| Formula | Symmetry | Case | Functional | Theoretical lowest direct bandgap [eV] |
|---|---|---|---|---|
| SSeZn$_2$ | R3m, no. 160 | under 3 GPa | DFT-HSE06 | 2.643 |
| HgZn3S3Te | Cm | -0.75% uniaxial strain along [001] | DFT-r2SCAN | 0.481 |